DFT-r2SCAN run on ZrAgB (space group Cmcm, orthorhombic) finished: elastic tensor component C44 = 90.7 GPa, elastic tensor component C55 = 155 GPa, elastic tensor component C66 = 116 GPa
r²SCAN+rVV10 run on Al2Te2BrCl (space group Cm, monoclinic) finished: elastic tensor component C44 = 6.0 GPa, elastic tensor component C55 = 8.0 GPa, elastic tensor component C66 = 4.8 GPa, elastic tensor component C15 = -3.8 GPa, elastic tensor component C25 = 1.5 GPa, elastic tensor component C35 = -0.1 GPa
DFT-r2SCAN run on Sr6Ag2Zn (space group Fmmm, orthorhombic) finished: elastic tensor component C11 = 35.7 GPa, elastic tensor component C12 = 10.9 GPa, elastic tensor component C13 = 16.7 GPa, elastic tensor component C22 = 34.2 GPa, elastic tensor component C23 = 11.2 GPa, elastic tensor component C33 = 35.7 GPa
r²SCAN+U run on K2MnP2O7 (space group P21/c) finished: elastic tensor component C44 = 24.6 GPa, elastic tensor component C55 = 23.8 GPa, elastic tensor component C66 = 36.1 GPa, elastic tensor component C15 = -0.9 GPa, elastic tensor component C25 = -4.8 GPa, elastic tensor component C35 = -3.2 GPa
DFT-r2SCAN run on PtAuTeO6 (space group C2/c, monoclinic) finished: elastic tensor component C11 = 268 GPa, elastic tensor component C12 = 139 GPa, elastic tensor component C13 = 80.0 GPa, elastic tensor component C22 = 234 GPa, elastic tensor component C23 = 68.8 GPa, elastic tensor component C33 = 119 GPa
r²SCAN+rVV10 run on C9H7BrO2 (space group P1, triclinic) finished: elastic tensor component C24 = -1.3 GPa, elastic tensor component C25 = 0.5 GPa, elastic tensor component C26 = -0.2 GPa, elastic tensor component C34 = -1.7 GPa, elastic tensor component C35 = -2.6 GPa, elastic tensor component C36 = -1.2 GPa
DFT-r2SCAN run on GdNb2O6 (space group P-1, triclinic) finished: elastic tensor component C24 = 7.7 GPa, elastic tensor component C25 = -5.0 GPa, elastic tensor component C26 = -9.9 GPa, elastic tensor component C34 = 4.2 GPa, elastic tensor component C35 = 16.8 GPa, elastic tensor component C36 = 3.9 GPa
DFT-r2SCAN run on V6CuAl5 (space group Immm) finished: elastic tensor component C11 = 215 GPa, elastic tensor component C12 = 54.7 GPa, elastic tensor component C13 = 76.0 GPa, elastic tensor component C22 = 234 GPa, elastic tensor component C23 = 107 GPa, elastic tensor component C33 = 187 GPa
DFT-r2SCAN run on Ba4PtCu3 (space group Pmm2) finished: elastic tensor component C11 = 45.1 GPa, elastic tensor component C12 = 11.9 GPa, elastic tensor component C13 = 16.9 GPa, elastic tensor component C22 = 46.4 GPa, elastic tensor component C23 = 15.2 GPa, elastic tensor component C33 = 17.5 GPa
DFT-r2SCAN run on La8PtIn2 (space group C2/m, monoclinic) finished: elastic tensor component C11 = 59.2 GPa, elastic tensor component C12 = 27.1 GPa, elastic tensor component C13 = 32.9 GPa, elastic tensor component C22 = 72.3 GPa, elastic tensor component C23 = 31.1 GPa, elastic tensor component C33 = 73.2 GPa
r²SCAN+rVV10 run on Ba2SrAs4 (space group Fdd2) finished: elastic tensor component C11 = 69.2 GPa, elastic tensor component C12 = 25.9 GPa, elastic tensor component C13 = 23.6 GPa, elastic tensor component C22 = 53.5 GPa, elastic tensor component C23 = 27.9 GPa, elastic tensor component C33 = 70.9 GPa
DFT-r2SCAN run on Cu12Ga3Si (space group P4/mmm, tetragonal) finished: elastic tensor component C11 = 189 GPa, elastic tensor component C12 = 134 GPa, elastic tensor component C13 = 135 GPa, elastic tensor component C33 = 187 GPa, elastic tensor component C44 = 83.2 GPa, elastic tensor component C66 = 85.0 GPa
r²SCAN+rVV10 run on InSbF4 (space group P21/c) finished: elastic tensor component C46 = -3.5 GPa
DFT-r2SCAN run on W2MnFe3 (space group P6_3/mmc, hexagonal) finished: elastic tensor component C11 = 466 GPa, elastic tensor component C12 = 136 GPa, elastic tensor component C13 = 120 GPa, elastic tensor component C33 = 353 GPa, elastic tensor component C44 = 96.5 GPa
DFT-r2SCAN run on V6WRu5 (space group Cmmm, orthorhombic) finished: elastic tensor component C44 = 110 GPa, elastic tensor component C55 = 107 GPa, elastic tensor component C66 = 126 GPa
DFT-r2SCAN run on RhCu7 (space group Fm-3m, cubic) finished: elastic tensor component C11 = 213 GPa, elastic tensor component C12 = 157 GPa, elastic tensor component C44 = 89.5 GPa
DFT-r2SCAN run on BaSrCuGe2Si (space group Fmmm) finished: elastic tensor component C11 = 140 GPa, elastic tensor component C12 = 23.6 GPa, elastic tensor component C13 = 31.6 GPa, elastic tensor component C22 = 99.6 GPa, elastic tensor component C23 = 22.0 GPa, elastic tensor component C33 = 132 GPa
DFT-r2SCAN run on brannerite-type MgV2O6 (space group C2/m) finished: elastic tensor component C44 = 59.6 GPa, elastic tensor component C55 = 50.5 GPa, elastic tensor component C66 = 55.8 GPa, elastic tensor component C15 = -13.9 GPa, elastic tensor component C25 = -41.4 GPa, elastic tensor component C35 = -49.1 GPa
DFT-r2SCAN run on CaIrIn4 (space group Pmma, orthorhombic) finished: elastic tensor component C11 = 123 GPa, elastic tensor component C12 = 49.8 GPa, elastic tensor component C13 = 46.2 GPa, elastic tensor component C22 = 113 GPa, elastic tensor component C23 = 55.7 GPa, elastic tensor component C33 = 114 GPa
DFT-r2SCAN run on Ti6WSn (space group Amm2) finished: elastic tensor component C11 = 179 GPa, elastic tensor component C12 = 126 GPa, elastic tensor component C13 = 70.3 GPa, elastic tensor component C22 = 168 GPa, elastic tensor component C23 = 94.9 GPa, elastic tensor component C33 = 213 GPa
r²SCAN+rVV10 run on Ba2CaAg2S4 (space group C2/m, monoclinic) finished: elastic tensor component C46 = 2.9 GPa
DFT-r2SCAN run on Sr2PdZrO6 (space group P21/c) finished: elastic tensor component C11 = 273 GPa, elastic tensor component C12 = 138 GPa, elastic tensor component C13 = 111 GPa, elastic tensor component C22 = 274 GPa, elastic tensor component C23 = 83.9 GPa, elastic tensor component C33 = 315 GPa
DFT-r2SCAN run on MgPt5Sn (space group P4/mmm, tetragonal) finished: elastic tensor component C11 = 253 GPa, elastic tensor component C12 = 159 GPa, elastic tensor component C13 = 145 GPa, elastic tensor component C33 = 252 GPa, elastic tensor component C44 = 80.3 GPa, elastic tensor component C66 = 110 GPa
DFT-r2SCAN run on CaCu8As4 (space group I4/m) finished: elastic tensor component C11 = 118 GPa, elastic tensor component C12 = 75.0 GPa, elastic tensor component C13 = 61.2 GPa, elastic tensor component C33 = 141 GPa, elastic tensor component C44 = 34.4 GPa, elastic tensor component C66 = 8.6 GPa
DFT-r2SCAN run on RuP3 (space group P-1, triclinic) finished: elastic tensor component C24 = -19.0 GPa, elastic tensor component C25 = -3.7 GPa, elastic tensor component C26 = 47.1 GPa, elastic tensor component C34 = -4.4 GPa, elastic tensor component C35 = 23.8 GPa, elastic tensor component C36 = 2.0 GPa
DFT-r2SCAN run on CeRh2O5 (space group Pnma) finished: elastic tensor component C44 = 72.9 GPa, elastic tensor component C55 = 82.1 GPa, elastic tensor component C66 = 56.3 GPa
DFT-r2SCAN run on ScRuGa2 (space group P21/m) finished: elastic tensor component C46 = 6.6 GPa
DFT-r2SCAN run on LuTaO4 (space group P21/c) (remark: elastically unstable) finished: elastic tensor component C11 = 215 GPa, elastic tensor component C12 = 79.3 GPa, elastic tensor component C13 = 70.3 GPa, elastic tensor component C22 = 302 GPa, elastic tensor component C23 = 87.5 GPa, elastic tensor component C33 = 282 GPa
DFT-r2SCAN run on PN2H (space group P2_12_12_1, orthorhombic) finished: elastic tensor component C11 = 159 GPa, elastic tensor component C12 = -25.6 GPa, elastic tensor component C13 = 44.3 GPa, elastic tensor component C22 = 140 GPa, elastic tensor component C23 = 76.5 GPa, elastic tensor component C33 = 165 GPa
DFT-r2SCAN run on ZrAuZn3 (space group P2_1/m, monoclinic) finished: elastic tensor component C46 = 0.0 GPa
DFT-r2SCAN run on YPdF5 (space group P-1, triclinic) finished: elastic tensor component C11 = 159 GPa, elastic tensor component C12 = 1.1 GPa, elastic tensor component C13 = 7.5 GPa, elastic tensor component C22 = 26.8 GPa, elastic tensor component C23 = 17.1 GPa, elastic tensor component C33 = 62.3 GPa
r²SCAN+rVV10 run on HgZnSe2 (space group Pmn21) finished: elastic tensor component C44 = 16.1 GPa, elastic tensor component C55 = 15.4 GPa, elastic tensor component C66 = 17.4 GPa